Calculated properties

Task: estimate the DFT (r2SCAN) result for Ta$_{2}$W$_{2}$Co$_{2}$PbSn (Pmma).
Answer: theoretical energy band gap 0.0 eV

Task: estimate the r2SCANh result for Cd$_{3}$As$_{2}$O$_{6}$ (C2/m).
Answer: theoretical energy band gap 3.2 eV

In experiments on BiOF (P4/nmm), the band gap is 3.64 eV.
Q: What does DD-RSH-CAM with spin-orbit coupling give for zavaritskite (BiOF) (P4/nmm)?
A: The theoretical energy band gap is 5.2 eV.

Task: estimate the hybrid DFT (HSE06) result for Be$_{4}$W$_{2}$H$_{12}$C$_{3}$O$_{8}$F$_{4}$ (Cmc2$_{1}$).
Answer: theoretical energy band gap 6.5 eV

Q: What does hybrid DFT (HSE06) give for Hf2N2Te (P21/m)?
A: The theoretical energy band gap is 1.8 eV.

Q: What does HSEsol give for NaMgZnBeScSe5 (Pm)?
A: The theoretical energy band gap is 1.9 eV.

Task: estimate the r2SCAN+rVV10 result for Th$_{2}$O$_{2}$TeS (P4/nmm).
Answer: theoretical energy band gap 0.5 eV

In experiments on BaO (NaCl structure, Fm-3m), the band gap is 3.98 eV (2 K, direct, at X).
Task: estimate the hybrid DFT (HSE06) result for BaO (F-43m).
Answer: theoretical energy band gap 3.6 eV

Task: estimate the DFT (r2SCAN) result for Cs$_{2}$CeO$_{3}$ (Cmc2$_{1}$).
Answer: theoretical energy band gap 2.6 eV

Q: What does G0W0 with spin-orbit coupling give for Sn$_{4}$SF$_{6}$ (R3)?
A: The theoretical energy band gap is 4.0 eV.

Q: What does hybrid DFT (HSE06) give for Na$_{2}$BaBi$_{3}$ReO$_{13}$ (P$\bar{3}$)?
A: The theoretical energy band gap is 2.7 eV.

Task: estimate the hybrid DFT (HSE06) result for PbSnTe$_{2}$ (P4/m).
Answer: theoretical energy band gap 0.9 eV

When InBO3 (calcite type, R-3c) is measured, the band gap is 5.3 eV (powder).
Q: What does DFT (r2SCAN) give for InBO$_{3}$ (indium borate) (P$\bar{6}$2c)?
A: The theoretical energy band gap is 2.6 eV.

Task: estimate the hybrid DFT (HSE06) result for Ca$_{2}$AgIO$_{6}$ (Pnnm).
Answer: theoretical energy band gap 3.3 eV

Q: What does hybrid DFT (HSE06) give for NaGdTiO$_{4}$ (Pbcm)?
A: The theoretical energy band gap is 4.2 eV.

Task: estimate the DFT (r2SCAN) result for Pt6InGa5 (P-62m).
Answer: theoretical energy band gap 0.0 eV

Task: estimate the r2SCANh result for Cu24As7S32At (Cm).
Answer: theoretical energy band gap 0.9 eV

Q: What does r2SCAN+rVV10 give for SnV2I6 (P-3m1)?
A: The theoretical energy band gap is 2.0 eV.

Q: What does DFT (r2SCAN) give for Ti$_{7}$Pt$_{6}$Cu$_{3}$N$_{3}$ (Pm$\bar{3}$m)?
A: The theoretical energy band gap is 0.0 eV.

Task: estimate the hybrid DFT (HSE06) result for ThTi$_{2}$O$_{6}$ (thorium titanate) (P$\bar{3}$1m).
Answer: theoretical energy band gap 4.9 eV

Q: What does r2SCAN+D4 give for Te$_{6}$S$_{3}$O$_{20}$ (Pmn2$_{1}$)?
A: The theoretical energy band gap is 2.8 eV.

Q: What does hybrid DFT (HSE06) give for La2SiO4Se (Pbcm)?
A: The theoretical energy band gap is 3.8 eV.

Q: What does DFT (PBEsol) give for Pd$_{5}$PtSb$_{2}$ (Pbam)?
A: The theoretical energy band gap is 0.0 eV.

Task: estimate the DFT (r2SCAN) result for Zr$_{2}$MoRe$_{2}$Os (Cmcm).
Answer: theoretical energy band gap 0.0 eV